{"compound": "ferberite (FeWO4)", "space_group": "P2/c", "method": "r2SCAN+U", "remark": "without scattering by spins", "BTE-calculated LTC along the a axis at 300 K using r2SCAN+U [W/m-K]": 4.93, "lattice thermal conductivity along the b axis at 300 K (BTE, r2SCAN+U) [W/m-K]": 3.55, "c-axis lattice thermal conductivity at 300 K from the Boltzmann transport equation with r2SCAN+U [W/m-K]": 7.23, "lattice thermal conductivity along the most conductive direction at 300 K (BTE, r2SCAN+U) [W/m-K]": 7.51, "κl,avg (300 K, isotopically pure, BTE, r²SCAN+U) [W/m-K]": 5.25}
{"compound": "magnesium nickel niobium oxide Mg2NiNb2O8", "space_group": "C2/c", "method": "r2SCAN+U", "remark": "without scattering by spins", "BTE-calculated LTC along the a axis at 300 K using r2SCAN+U [W/m-K]": 5.24, "lattice thermal conductivity along the b axis at 300 K (BTE, r2SCAN+U) [W/m-K]": 5.47, "c-axis lattice thermal conductivity at 300 K from the Boltzmann transport equation with r2SCAN+U [W/m-K]": 6.94, "lattice thermal conductivity along the most conductive direction at 300 K (BTE, r2SCAN+U) [W/m-K]": 7.09, "κl,avg (300 K, isotopically pure, BTE, r²SCAN+U) [W/m-K]": 5.91}
{"compound": "lithium nickel manganese oxide LiNiMnO4", "space_group": "Imma", "method": "r2SCAN+U", "remark": "without scattering by spins", "BTE-calculated LTC along the a axis at 300 K using r2SCAN+U [W/m-K]": 20.89, "lattice thermal conductivity along the b axis at 300 K (BTE, r2SCAN+U) [W/m-K]": 23.68, "c-axis lattice thermal conductivity at 300 K from the Boltzmann transport equation with r2SCAN+U [W/m-K]": 16.45, "lattice thermal conductivity along the most conductive direction at 300 K (BTE, r2SCAN+U) [W/m-K]": 23.68, "κl,avg (300 K, isotopically pure, BTE, r²SCAN+U) [W/m-K]": 20.78}
{"compound": "Y3VO6", "space_group": "R-3", "method": "r2SCAN+U", "remark": "without scattering by spins", "BTE-calculated LTC along the a axis at 300 K using r2SCAN+U [W/m-K]": 4.58, "lattice thermal conductivity along the b axis at 300 K (BTE, r2SCAN+U) [W/m-K]": 4.58, "c-axis lattice thermal conductivity at 300 K from the Boltzmann transport equation with r2SCAN+U [W/m-K]": 4.34, "lattice thermal conductivity along the most conductive direction at 300 K (BTE, r2SCAN+U) [W/m-K]": 4.58, "κl,avg (300 K, isotopically pure, BTE, r²SCAN+U) [W/m-K]": 4.50}
{"compound": "NiSnB2O6", "space_group": "R-3", "method": "r2SCAN+U", "remark": "without scattering by spins", "BTE-calculated LTC along the a axis at 300 K using r2SCAN+U [W/m-K]": 18.33, "lattice thermal conductivity along the b axis at 300 K (BTE, r2SCAN+U) [W/m-K]": 18.33, "c-axis lattice thermal conductivity at 300 K from the Boltzmann transport equation with r2SCAN+U [W/m-K]": 14.60, "lattice thermal conductivity along the most conductive direction at 300 K (BTE, r2SCAN+U) [W/m-K]": 18.33, "κl,avg (300 K, isotopically pure, BTE, r²SCAN+U) [W/m-K]": 17.81}
{"compound": "Ag11V6O26", "space_group": "P-1", "method": "r2SCAN+U", "remark": "without scattering by spins", "BTE-calculated LTC along the a axis at 300 K using r2SCAN+U [W/m-K]": 1.23, "lattice thermal conductivity along the b axis at 300 K (BTE, r2SCAN+U) [W/m-K]": 1.12, "c-axis lattice thermal conductivity at 300 K from the Boltzmann transport equation with r2SCAN+U [W/m-K]": 1.69, "lattice thermal conductivity along the most conductive direction at 300 K (BTE, r2SCAN+U) [W/m-K]": 1.73, "κl,avg (300 K, isotopically pure, BTE, r²SCAN+U) [W/m-K]": 1.35}
{"compound": "indium molybdenum oxide In2MoO6", "space_group": "P4_2/mnm", "method": "r2SCAN+U", "BTE-calculated LTC along the a axis at 300 K using r2SCAN+U [W/m-K]": 8.56, "lattice thermal conductivity along the b axis at 300 K (BTE, r2SCAN+U) [W/m-K]": 8.56, "c-axis lattice thermal conductivity at 300 K from the Boltzmann transport equation with r2SCAN+U [W/m-K]": 8.43, "lattice thermal conductivity along the most conductive direction at 300 K (BTE, r2SCAN+U) [W/m-K]": 8.56, "MFP above which phonons contribute half of κL at 300 K from the Boltzmann transport equation with r²SCAN+U [nm]": 23.7, "κl,avg (300 K, isotopically pure, BTE, r²SCAN+U) [W/m-K]": 8.59}
{"compound": "ZrGeO3", "space_group": "R-3", "method": "r2SCAN+U+rVV10", "BTE-calculated LTC along the a axis at 300 K using r2SCAN+U [W/m-K]": 8.44, "lattice thermal conductivity along the b axis at 300 K (BTE, r2SCAN+U) [W/m-K]": 8.44, "c-axis lattice thermal conductivity at 300 K from the Boltzmann transport equation with r2SCAN+U [W/m-K]": 2.25, "four-phonon contribution to the total scattering rate of heat-carrying phonons at 300 K (BTE, r2SCAN+U) [%]": 5.8, "MFP above which phonons contribute half of κL at 300 K from the Boltzmann transport equation with r²SCAN+U [nm]": 58.3, "κl,avg (300 K, isotopically pure, BTE, r²SCAN+U) [W/m-K]": 6.44}
{"compound": "orthorhombic trinickel bis(arsenate)", "method": "r2SCAN+U", "remark": "without scattering by spins", "BTE-calculated LTC along the a axis at 300 K using r2SCAN+U [W/m-K]": 14.89, "lattice thermal conductivity along the b axis at 300 K (BTE, r2SCAN+U) [W/m-K]": 12.99, "c-axis lattice thermal conductivity at 300 K from the Boltzmann transport equation with r2SCAN+U [W/m-K]": 16.61, "lattice thermal conductivity along the most conductive direction at 300 K (BTE, r2SCAN+U) [W/m-K]": 16.61, "κl,avg (300 K, isotopically pure, BTE, r²SCAN+U) [W/m-K]": 14.97}
{"compound": "Cu7V6O19", "space_group": "P-1", "method": "r2SCAN+U", "remark": "without scattering by spins", "BTE-calculated LTC along the a axis at 300 K using r2SCAN+U [W/m-K]": 2.52, "lattice thermal conductivity along the b axis at 300 K (BTE, r2SCAN+U) [W/m-K]": 1.93, "c-axis lattice thermal conductivity at 300 K from the Boltzmann transport equation with r2SCAN+U [W/m-K]": 1.89, "lattice thermal conductivity along the most conductive direction at 300 K (BTE, r2SCAN+U) [W/m-K]": 2.53, "κl,avg (300 K, isotopically pure, BTE, r²SCAN+U) [W/m-K]": 2.09}
{"compound": "lithium bismuth nickel oxide Li2BiNi3O8", "space_group": "R-3", "method": "r2SCAN+U", "remark": "without scattering by spins", "BTE-calculated LTC along the a axis at 300 K using r2SCAN+U [W/m-K]": 9.94, "lattice thermal conductivity along the b axis at 300 K (BTE, r2SCAN+U) [W/m-K]": 9.94, "c-axis lattice thermal conductivity at 300 K from the Boltzmann transport equation with r2SCAN+U [W/m-K]": 11.10, "lattice thermal conductivity along the most conductive direction at 300 K (BTE, r2SCAN+U) [W/m-K]": 11.10, "κl,avg (300 K, isotopically pure, BTE, r²SCAN+U) [W/m-K]": 10.42}
{"compound": "magnesium manganese oxide Mg3MnO4", "space_group": "I4/mmm", "method": "r2SCAN+U", "remark": "without scattering by spins", "BTE-calculated LTC along the a axis at 300 K using r2SCAN+U [W/m-K]": 20.39, "lattice thermal conductivity along the b axis at 300 K (BTE, r2SCAN+U) [W/m-K]": 20.39, "c-axis lattice thermal conductivity at 300 K from the Boltzmann transport equation with r2SCAN+U [W/m-K]": 19.59, "lattice thermal conductivity along the most conductive direction at 300 K (BTE, r2SCAN+U) [W/m-K]": 20.39, "κl,avg (300 K, isotopically pure, BTE, r²SCAN+U) [W/m-K]": 20.56}
{"compound": "LaMoO3", "space_group": "Pnma", "method": "r2SCAN+U", "remark": "without scattering by spins", "BTE-calculated LTC along the a axis at 300 K using r2SCAN+U [W/m-K]": 5.26, "lattice thermal conductivity along the b axis at 300 K (BTE, r2SCAN+U) [W/m-K]": 5.00, "c-axis lattice thermal conductivity at 300 K from the Boltzmann transport equation with r2SCAN+U [W/m-K]": 5.37, "lattice thermal conductivity along the most conductive direction at 300 K (BTE, r2SCAN+U) [W/m-K]": 5.37, "κl,avg (300 K, isotopically pure, BTE, r²SCAN+U) [W/m-K]": 5.26}
{"compound": "MgMn2Rh2O8", "space_group": "Imm2", "method": "r2SCAN+U", "remark": "without scattering by spins", "BTE-calculated LTC along the a axis at 300 K using r2SCAN+U [W/m-K]": 44.40, "lattice thermal conductivity along the b axis at 300 K (BTE, r2SCAN+U) [W/m-K]": 38.41, "c-axis lattice thermal conductivity at 300 K from the Boltzmann transport equation with r2SCAN+U [W/m-K]": 39.94, "lattice thermal conductivity along the most conductive direction at 300 K (BTE, r2SCAN+U) [W/m-K]": 44.40, "κl,avg (300 K, isotopically pure, BTE, r²SCAN+U) [W/m-K]": 41.07}
{"compound": "BeGa2O4", "space_group": "Pnma", "method": "r2SCAN+U", "BTE-calculated LTC along the a axis at 300 K using r2SCAN+U [W/m-K]": 7.26, "lattice thermal conductivity along the b axis at 300 K (BTE, r2SCAN+U) [W/m-K]": 10.96, "c-axis lattice thermal conductivity at 300 K from the Boltzmann transport equation with r2SCAN+U [W/m-K]": 14.07, "lattice thermal conductivity along the most conductive direction at 300 K (BTE, r2SCAN+U) [W/m-K]": 14.07, "MFP above which phonons contribute half of κL at 300 K from the Boltzmann transport equation with r²SCAN+U [nm]": 54.5, "κl,avg (300 K, isotopically pure, BTE, r²SCAN+U) [W/m-K]": 10.88}
{"compound": "zinc manganese titanium oxide ZnMnTi2O6", "space_group": "R3", "method": "r2SCAN+U", "remark": "without scattering by spins", "BTE-calculated LTC along the a axis at 300 K using r2SCAN+U [W/m-K]": 6.26, "lattice thermal conductivity along the b axis at 300 K (BTE, r2SCAN+U) [W/m-K]": 6.26, "c-axis lattice thermal conductivity at 300 K from the Boltzmann transport equation with r2SCAN+U [W/m-K]": 5.05, "lattice thermal conductivity along the most conductive direction at 300 K (BTE, r2SCAN+U) [W/m-K]": 6.26, "κl,avg (300 K, isotopically pure, BTE, r²SCAN+U) [W/m-K]": 5.89}